GGA-PBEsol predicts that a substitutional silicon impurity at the nitrogen site (3-fold site) in SrN6 (Fddd, no. 70) (1 in 36) has a substitution energy of 2.85 eV.
GGA-PBEsol gives the MnFe3Co(010) surface (Cmmm, no. 65) (9.9 Å film) a work function of 4.96 eV.
GGA-PBEsol gives Mo substituting for Ir in Sr5Ir3O12 (P-62m) (1 in 6) (remark: doubtful: the cells may be in different spin or electronic states, so their differences needn't come from the stated change) a substitution energy of -4.00 eV.
HSE06 predicts that a (001) thin film of ZnWO4 (about 8 Å thick ({101} on the underlying tetragonal axes), with S for the outermost O) has a calculated band gap of 1.98 eV.
HSE06 gives a neutral silicon vacancy (site 1 of 3) in La2Pt3AgSi4 (P-4m2, no. 115) (40-atom cell) a density of states within about 0.4 eV of the Fermi level of 0.366 states/eV per atom.
LDA predicts that S substituting for Te in CuInSiTe4 (I-4) (1 in 20) (remark: doubtful: it includes the strain energy of another functional's geometry) has a substitution energy of -0.77 eV.
r²SCAN predicts that fergusonite TbNbO4 has a largest spin moment on one atom of 5.828 μB.
GGA-PBEsol gives the K2NaCrH6(110) surface (Fm-3m, no. 225) (5.7 Å film) an electron affinity of 1.82 eV.